PBE0-D3(BJ)//ωB97X-D3(BJ) predicts that the gas-phase electron-impact dissociative ionization e + RuOBr2 → RuOBr⁺ + Br + 2e (remark: not checked against measurements; a ground state's spin is unsure) has a thermochemical threshold at 0 K of 12.10 eV.